We ran LDA on polar orthorhombic (Pca21) HfO$_{2}$ with C on 1.56% of the anion sites and compensating vacancies on 1.56% of the O sites (stress-free, Hf32CO62 cell, lowest unconstrained path found for polarization reversal in 32 formula units) (remark: not checked against measurements) and found that its ferroelectric switching barrier is 41.3 meV per formula unit.
We ran HSE06 on r2SCAN+rVV10 geometries on Ti-substituted Pca2₁ HfO$_{2}$, 12.5% of cation sites ((111) film at -2% biaxial strain, one quasi-random Hf28Ti4O64 cell, uniform polarization reversal with oxygen crossing the cation planes, through Pbcm) (remark: not checked against measurements) and found that its ferroelectric switching barrier is 138.1 meV per formula unit.
We ran LDA on w-GaN with 2.08% As on the anion sublattice (stress-free, Ga48N47As cell, lowest unconstrained path found for polarization reversal in 48 formula units) (remark: not checked against measurements) and found that its ferroelectric switching barrier is 116.7 meV per formula unit.
We ran LDA on polar orthorhombic (Pca21) Hf$_{0.5}$Zr$_{0.5}$O$_{2}$ with N on 3.12% of the anion sites and compensating vacancies on 1.56% of the O sites ((001) film at 0% biaxial strain, one quasi-random Hf16Zr16O61N2 cell, uniform polarization reversal through the tetragonal structure) (remark: not checked against measurements; the tetragonal structure is distorted) and found that its ferroelectric switching barrier is 50.7 meV per formula unit, its energy difference between the reversed and initial states at fixed dopant positions is 12.1 meV per formula unit and its spontaneous polarization P$_{s}$ (half the switched charge along c) is 51.9 μC/cm².
When wurtzite AlN with Zn on 16.7% of the cation sites and Zr on 16.7% of the cation sites ((0001) film at -2% biaxial strain, one quasi-random Al32Zn8Zr8N48 cell, uniform polarization reversal through the layered hexagonal structure) is calculated with r2SCAN (remark: not checked against measurements), the ferroelectric switching barrier is 445.3 meV per formula unit, the energy difference between the reversed and initial states at fixed dopant positions is -7.7 meV per formula unit and the spontaneous polarization P$_{s}$ (half the switched charge along c) is 130.0 μC/cm².
When polar orthorhombic (Pca21) Hf0.5Zr0.5O2 with Al on 12.5% of the cation sites and Mo on 6.25% of the cation sites (stress-free, one quasi-random Hf13Zr13Al4Mo2O64 cell, uniform polarization reversal with oxygen crossing the cation planes, through Pbcm) is calculated with r2SCAN (remark: not checked against measurements), the ferroelectric switching barrier is 178.2 meV per formula unit, the energy difference between the reversed and initial states at fixed dopant positions is 6.2 meV per formula unit and the spontaneous polarization P$_{s}$ (half the switched charge along c) is 86.3 μC/cm².
We ran PBEsol on wurtzite AlN with Ca on 16.7% of the cation sites and Zr on 16.7% of the cation sites ((0001) film at +1% biaxial strain, one quasi-random Al32Ca8Zr8N48 cell, uniform polarization reversal through the layered hexagonal structure) (remark: not checked against measurements) and found that its ferroelectric switching barrier is 209.9 meV per formula unit, its energy difference between the reversed and initial states at fixed dopant positions is -16.0 meV per formula unit and its spontaneous polarization P$_{s}$ (half the switched charge along c) is 103.8 μC/cm².
When (Ga, Gd)-codoped w-AlN with Ga on 8.33% and Gd on 8.33% of cation sites (stress-free, one quasi-random Al40Ga4Gd4N48 cell, uniform polarization reversal through the layered hexagonal structure) is calculated with r2SCAN (remark: not checked against measurements), the ferroelectric switching barrier is 273.7 meV per formula unit and the energy difference between the reversed and initial states at fixed dopant positions is 3.2 meV per formula unit.
We ran PBEsol on (Mg, Si)-codoped w-AlN with Mg on 8.33% and Si on 8.33% of cation sites ((0001) film at -1% biaxial strain, one quasi-random Al40Mg4Si4N48 cell, lowest unconstrained path found for polarization reversal in 48 formula units) (remark: not checked against measurements) and found that its ferroelectric switching barrier is 84.9 meV per formula unit.
We ran r2SCAN on Sc-substituted polar orthorhombic Hf$_{0.25}$Zr$_{0.75}$O$_{2}$ with Sc on 6.25% of cation sites and 1.56% of the O sites vacant to compensate it (stress-free, one quasi-random Zr23Hf7Sc2O63 cell, uniform polarization reversal through the tetragonal structure) (remark: not checked against measurements) and found that its ferroelectric switching barrier is 35.5 meV per formula unit, its energy difference between the reversed and initial states at fixed dopant positions is 4.4 meV per formula unit and its spontaneous polarization P$_{s}$ (half the switched charge along c) is 48.0 μC/cm².
When polar orthorhombic (Pca21) Hf0.5Zr0.5O2 with Al on 3.12% of the cation sites and P on 3.12% of the cation sites (stress-free, one quasi-random Hf15Zr15AlPO64 cell, uniform polarization reversal with oxygen crossing the cation planes, through Pbcm) is calculated with r2SCAN (remark: not checked against measurements), the ferroelectric switching barrier is 171.2 meV per formula unit, the energy difference between the reversed and initial states at fixed dopant positions is -14.3 meV per formula unit and the spontaneous polarization P$_{s}$ (half the switched charge along c) is 78.2 μC/cm².
We ran PBEsol on wurtzite Al0.67Sc0.33N with Zn on 2.08% of the cation sites and Hf on 2.08% of the cation sites (stress-free, one quasi-random Al30Sc16HfZnN48 cell, lowest unconstrained path found for polarization reversal in 48 formula units) (remark: not checked against measurements; its saddle is one of uniform reversal) and found that its ferroelectric switching barrier is 37.1 meV per formula unit.
When wurtzite Al0.75Sc0.25N with Hf on 6.25% of the cation sites and compensating vacancies on 2.08% of the cation sites ((0001) film at -3% biaxial strain, one quasi-random Al32Sc12Hf3N48 cell, lowest unconstrained path found for polarization reversal in 48 formula units) is calculated with HSE06 on r2SCAN+rVV10 geometries (remark: not checked against measurements), the ferroelectric switching barrier is 71.6 meV per formula unit.
When polar orthorhombic (Pca21) HfO2 with Sr on 6.25% of the cation sites and Ta on 12.5% of the cation sites (stress-free, one quasi-random Hf26Ta4Sr2O64 cell, uniform polarization reversal through the tetragonal structure) is calculated with PBEsol (remark: not checked against measurements), the ferroelectric switching barrier is 56.6 meV per formula unit, the energy difference between the reversed and initial states at fixed dopant positions is -15.1 meV per formula unit and the spontaneous polarization P$_{s}$ (half the switched charge along c) is 51.2 μC/cm².
When La-substituted polar orthorhombic HfO$_{2}$ with La on 6.25% of cation sites and 1.56% of the O sites vacant to compensate it ((111) film at 0% biaxial strain, one quasi-random Hf30La2O63 cell, uniform polarization reversal with oxygen crossing the cation planes, through Pbcm) is calculated with PBEsol (remark: not checked against measurements), the ferroelectric switching barrier is 153.0 meV per formula unit, the energy difference between the reversed and initial states at fixed dopant positions is 5.2 meV per formula unit and the spontaneous polarization P$_{s}$ (half the switched charge along c) is 66.5 μC/cm².
When Ba-substituted polar orthorhombic Hf$_{0.5}$Zr$_{0.5}$O$_{2}$ with Ba on 3.12% of cation sites and 1.56% of the O sites vacant to compensate it ((111) film at +1% biaxial strain, one quasi-random Zr16Hf15BaO63 cell, uniform polarization reversal with oxygen crossing the cation planes, through Pbcm) is calculated with HSE06 on r2SCAN+rVV10 geometries (remark: not checked against measurements), the ferroelectric switching barrier is 176.1 meV per formula unit.